First-principles data

PET-OMat-S (machine-learned potential) run on Hf4Zr3IrSi8 in Pm finished: shear modulus (Hill average) = 73.46 GPa, Young's modulus (Hill average) = 189.2 GPa, highest zone-centre vibration of the computed cell = 403.3 cm⁻¹, Poisson's ratio (Hill average) = 0.288, longitudinal speed of sound in a polycrystal = 5.351 km/s, transverse speed of sound in a polycrystal = 2.921 km/s
DFT-PBEsol run on Sc4InN5 in R-3m finished: shear modulus (Hill average) = 139.1 GPa, Young's modulus (Hill average) = 340.9 GPa, elastic constant C11 = 415.3 GPa, elastic constant C12 = 109.4 GPa
DFT-PBEsol run on WMo2Si6 in C222 finished: shear modulus (Hill average) = 159.0 GPa, Young's modulus (Hill average) = 386.4 GPa, Poisson's ratio (Hill average) = 0.215, longitudinal speed of sound in a polycrystal = 7.607 km/s, transverse speed of sound in a polycrystal = 4.584 km/s, elastic Debye temperature = 637.4 K
SevenNet-l3i5 (machine-learned potential) run on CoCuAl in F-43m finished: shear modulus (Hill average) = 17.42 GPa, Young's modulus (Hill average) = 50.14 GPa, elastic constant C11 = 146.4 GPa, elastic constant C12 = 132.4 GPa, elastic constant C44 = 31.54 GPa, Poisson's ratio (Hill average) = 0.439
PET-OMAD-S (machine-learned potential) run on CuPd5P2As2 in Fmm2 finished: shear modulus (Hill average) = 20.56 GPa, Young's modulus (Hill average) = 58.43 GPa, highest zone-centre vibration of the computed cell = 385.6 cm⁻¹, energy of mixing from Cu3PAs and Pd3PAs in the Pmm2 structure = 4.173 meV/atom
DFT-PBEsol run on HfTa2Nb2C5 in Imm2 finished: shear modulus (Hill average) = 223.3 GPa, Young's modulus (Hill average) = 541.7 GPa, Poisson's ratio (Hill average) = 0.213, longitudinal speed of sound in a polycrystal = 7.247 km/s, transverse speed of sound in a polycrystal = 4.376 km/s, elastic Debye temperature = 643.8 K
MACE-MPA-0 (machine-learned potential) run on FePt2Ni in Pmmm finished: shear modulus (Hill average) = 87.95 GPa, Young's modulus (Hill average) = 232.1 GPa, Poisson's ratio (Hill average) = 0.320, longitudinal speed of sound in a polycrystal = 4.664 km/s, transverse speed of sound in a polycrystal = 2.402 km/s, elastic Debye temperature = 334.3 K
MACE-MPA-0 (machine-learned potential) run on Y3Sc5N8 in Cmm2 finished: shear modulus (Hill average) = 144.5 GPa, Young's modulus (Hill average) = 345.4 GPa, Poisson's ratio (Hill average) = 0.195
PET-OMAD-S+D3(BJ) (machine-learned potential) run on ordered Mg0.375Zn0.25Cd0.375S in Pm finished: shear modulus (Hill average) = 18.50 GPa, Young's modulus (Hill average) = 50.76 GPa, highest zone-centre vibration of the computed cell = 394.4 cm⁻¹, energy of mixing from Mg3Zn5S8 and Mg3Cd5S8 in the Pm structure = 5.479 meV/atom, Poisson's ratio (Hill average) = 0.372, longitudinal speed of sound in a polycrystal = 4.884 km/s
MACE-MPA-0 (machine-learned potential) run on HfTa2Mo2C5 in C2/m finished: shear modulus (Hill average) = 188.6 GPa, Young's modulus (Hill average) = 475.8 GPa, Poisson's ratio (Hill average) = 0.261, longitudinal speed of sound in a polycrystal = 7.043 km/s, transverse speed of sound in a polycrystal = 4.003 km/s, elastic Debye temperature = 592.5 K
DFT-r2SCAN run on ordered Sn0.5Si0.5HfO4 in Pmmm finished: shear modulus (Hill average) = 108.8 GPa, Young's modulus (Hill average) = 283.7 GPa, Poisson's ratio (Hill average) = 0.303, longitudinal speed of sound in a polycrystal = 7.049 km/s, transverse speed of sound in a polycrystal = 3.746 km/s, elastic Debye temperature = 555.8 K
PET-MAD-S 1.6 (machine-learned potential) run on LiSbTe2 in P-3m1 finished: shear modulus (Hill average) = 17.03 GPa, Young's modulus (Hill average) = 42.88 GPa, elastic constant C11 = 54.91 GPa, elastic constant C12 = 18.11 GPa, elastic constant C13 = 19.05 GPa, elastic constant C33 = 45.60 GPa
PET-OMAD-S+D3(BJ) (machine-learned potential) run on ordered BiSbS1.5TeSe0.5 in Cm finished: shear modulus (Hill average) = 11.26 GPa, Young's modulus (Hill average) = 30.89 GPa, highest zone-centre vibration of the computed cell = 278.6 cm⁻¹, energy of mixing from Bi2Sb2S3Te3 and Bi2Sb2S3Se3 in the Cm structure = -2.978 meV/atom, Poisson's ratio (Hill average) = 0.372
DFT-PBE run on ordered Sr0.5Ca0.5F2 in P4/mmm finished: shear modulus (Hill average) = 33.30 GPa, Young's modulus (Hill average) = 86.32 GPa, elastic constant C11 = 113.2 GPa, elastic constant C12 = 56.04 GPa, elastic constant C13 = 40.08 GPa, elastic constant C33 = 135.8 GPa
GFN1-xTB (tight binding) run on Ga6P3SbAs2 in Pm finished: shear modulus (Hill average) = 32.38 GPa, Young's modulus (Hill average) = 82.84 GPa, highest zone-centre vibration of the computed cell = 317.6 cm⁻¹, Poisson's ratio (Hill average) = 0.279, Vickers hardness (empirical estimate) = 4.889 GPa, longitudinal speed of sound in a polycrystal = 4.832 km/s
DFT-PBEsol run on ordered Sn0.125Ge0.125Si0.75O2 in C2 finished: shear modulus (Hill average) = 27.80 GPa, Young's modulus (Hill average) = 49.31 GPa, highest zone-centre vibration of the computed cell = 1179 cm⁻¹, energy of mixing from GeSi3O8 and SnSi3O8 in the C2 structure = 0.785 meV/atom, Poisson's ratio (Hill average) = -0.113, longitudinal speed of sound in a polycrystal = 4.254 km/s
DFT-PBEsol run on ordered Sn0.5Ge0.5O2 in P21/c finished: shear modulus (Hill average) = 118.1 GPa, Young's modulus (Hill average) = 302.8 GPa, Poisson's ratio (Hill average) = 0.282, longitudinal speed of sound in a polycrystal = 7.372 km/s, transverse speed of sound in a polycrystal = 4.065 km/s, elastic Debye temperature = 628.4 K
SevenNet-0 (machine-learned potential) run on ordered Ta0.25Nb0.75Co2 in R3m finished: shear modulus (Hill average) = 53.60 GPa, Young's modulus (Hill average) = 147.8 GPa, elastic constant C11 = 280.2 GPa, elastic constant C12 = 167.4 GPa, elastic constant C13 = 159.8 GPa, elastic constant C33 = 287.4 GPa
PET-OMat-S (machine-learned potential) run on HfVO4 in Pmc21 finished: shear modulus (Hill average) = 24.00 GPa, Young's modulus (Hill average) = 65.25 GPa, highest zone-centre vibration of the computed cell = 937.9 cm⁻¹, Poisson's ratio (Hill average) = 0.359, longitudinal speed of sound in a polycrystal = 5.005 km/s, transverse speed of sound in a polycrystal = 2.345 km/s
PET-OMat-S (machine-learned potential) run on Hf6CN5 in C2/m finished: shear modulus (Hill average) = 147.7 GPa, Young's modulus (Hill average) = 370.5 GPa, Poisson's ratio (Hill average) = 0.254, longitudinal speed of sound in a polycrystal = 5.762 km/s, transverse speed of sound in a polycrystal = 3.308 km/s, elastic Debye temperature = 480.2 K
PBE+D3(BJ) run on LiBiCl4 in C2/m finished: shear modulus (Hill average) = 8.94 GPa, Young's modulus (Hill average) = 22.76 GPa, Poisson's ratio (Hill average) = 0.273
PET-OMAD-S (machine-learned potential) run on Cu2AlInSe4 in I-4 finished: shear modulus (Hill average) = 22.77 GPa, Young's modulus (Hill average) = 61.13 GPa, energy of mixing from CuInSe2 and CuAlSe2 in the I-42d structure = 3.400 meV/atom, Poisson's ratio (Hill average) = 0.342, longitudinal speed of sound in a polycrystal = 4.210 km/s, transverse speed of sound in a polycrystal = 2.062 km/s
PET-MAD-S 1.6 (machine-learned potential) run on In2Ga3AsN4 in P1 finished: shear modulus (Hill average) = 68.68 GPa, Young's modulus (Hill average) = 175.9 GPa, highest zone-centre vibration of the computed cell = 598.3 cm⁻¹, energy of mixing from In2Ga3As5 and In2Ga3N5 in the C2 structure = 132.0 meV/atom, Poisson's ratio (Hill average) = 0.280, Vickers hardness (empirical estimate) = 10.37 GPa
SevenNet-0 (machine-learned potential) run on RuIrO4 in Cmmm finished: shear modulus (Hill average) = 58.63 GPa, Young's modulus (Hill average) = 163.0 GPa, Poisson's ratio (Hill average) = 0.390, longitudinal speed of sound in a polycrystal = 5.986 km/s, transverse speed of sound in a polycrystal = 2.542 km/s, elastic Debye temperature = 385.9 K
PET-OMat-S (machine-learned potential) run on ordered VCoSn0.25Si0.75 in P-43m finished: shear modulus (Hill average) = 85.87 GPa, Young's modulus (Hill average) = 221.3 GPa, highest zone-centre vibration of the computed cell = 368.4 cm⁻¹, energy of mixing from VCoSi and VCoSn in the F-43m structure = 36.63 meV/atom, Poisson's ratio (Hill average) = 0.288, longitudinal speed of sound in a polycrystal = 6.744 km/s
PET-MAD-S 1.6 (machine-learned potential) run on InGaS3 in R32 finished: shear modulus (Hill average) = 26.34 GPa, Young's modulus (Hill average) = 71.84 GPa, elastic constant C11 = 138.3 GPa, elastic constant C12 = 81.31 GPa, elastic constant C13 = 54.64 GPa, elastic constant C33 = 135.8 GPa
PET-OMAD-S (machine-learned potential) run on In3Al3As5P in Cm finished: shear modulus (Hill average) = 29.74 GPa, Young's modulus (Hill average) = 76.94 GPa, highest zone-centre vibration of the computed cell = 395.7 cm⁻¹, energy of mixing from InAlAs2 and InAlP2 in the Cm structure = 1.247 meV/atom, Poisson's ratio (Hill average) = 0.294, Vickers hardness (empirical estimate) = 4.491 GPa
GFN1-xTB (tight binding) run on Ge5Si9 in R3m finished: shear modulus (Hill average) = 41.38 GPa, Young's modulus (Hill average) = 105.8 GPa, elastic constant C11 = 141.5 GPa, elastic constant C12 = 52.68 GPa
PET-OMat-S (machine-learned potential) run on BaHfCCl in R3m finished: shear modulus (Hill average) = 39.50 GPa, Young's modulus (Hill average) = 99.08 GPa, elastic constant C11 = 154.5 GPa, elastic constant C12 = 47.28 GPa, elastic constant C13 = 26.80 GPa, elastic constant C33 = 108.1 GPa
DFT-PBE run on Cd4TeSe3 in P-43m finished: shear modulus (Hill average) = 14.78 GPa, Young's modulus (Hill average) = 39.75 GPa, energy of mixing from CdTe and CdSe in the F-43m structure = 10.40 meV/atom, Poisson's ratio (Hill average) = 0.345, longitudinal speed of sound in a polycrystal = 3.388 km/s, transverse speed of sound in a polycrystal = 1.648 km/s
PET-MAD-S 1.6 (machine-learned potential) run on ordered Zr0.5Ti0.5Ge0.5Si1.5 in C2 finished: shear modulus (Hill average) = 82.15 GPa, Young's modulus (Hill average) = 199.6 GPa
PET-OMAD-S (machine-learned potential) run on ordered Ga0.5Al0.5Sb0.25As0.75 in Fmm2 finished: shear modulus (Hill average) = 35.20 GPa, Young's modulus (Hill average) = 88.50 GPa, highest zone-centre vibration of the computed cell = 350.0 cm⁻¹, energy of mixing from GaAlSb2 and GaAlAs2 in the P-4m2 structure = 13.87 meV/atom